DFT (r2SCAN) predicts that Rb₂PdHg₂Cl₈ [C2/m] has an E_form of -1.2 eV/atom. DFT (LDA) predicts that TiVCr₂N₄ [Pmmm] has a density of electronic states g(E) within roughly 0.2 eV on either side of the Fermi level of 0.586 states/eV per atom, a spin polarization near the Fermi level of -1.79 % and a largest local magnetic moment (spin contribution) of 2.100 Bohr magnetons. DFT (r2SCAN) gives MgAu5Sn [P4/mmm] a density of electronic states g(E) within roughly 0.2 eV on either side of the Fermi level of 0.354 states/eV per atom. hybrid DFT (HSE06) predicts that Au6In5 [C2/m] has a calculated band-gap energy of 0.0 eV. DFT (r2SCAN) predicts that HfCo₃ [Pm3̄m] has a density of electronic states g(E) within roughly 0.2 eV on either side of the Fermi level of 0.965 states/eV per atom, a mean Fermi speed of 2.598 10⁵ m/s, a spin polarization near the Fermi level of -93.78 %, a C11 of 152.0 GPa, a C12 of 212.8 GPa and a C44 of 117.6 GPa. DFT (r2SCAN) predicts that Nb3Co4Ge4 [Immm] has an E_form of -0.3 eV/atom. DFT (PBEsol) predicts that MnCo2Pt8 [C2/m] (-3% biaxial strain in the (100) plane) has a net magnetization of 0.8 μB/atom. BEEF-vdW predicts that CdI2-type HfS₂ has a C33 of 21.51 GPa, a C44 of 4.21 GPa and a Hill-averaged Poisson ratio of 0.233. AM05 predicts that PtNiCu₂Al₆ [P3m1] (remark: doubtful: it includes the strain energy of another functional's geometry) has an E_form of -0.5 eV/atom. DFT (r2SCAN) predicts that GeSSe [I2₁2₁2₁] has a CBM effective mass of 0.69 m₀. DFT (r2SCAN) predicts that HfTa₃C₄ [C2/m] has a ρ_calc of 13.99 g cm⁻³, an average distance from each atom to its closest neighbor of 2.237 Å, a lattice constant a of 10.57 Å, a lattice parameter b of 3.183 Å, a lattice constant c of 5.515 Å and an angle between the a and c axes of the conventional cell of 100.1 °. HSE06@PBE predicts that KSbF6 [Fm-3m] (+1% uniaxial strain along [001]) has a calculated smallest direct gap of 7.821 eV.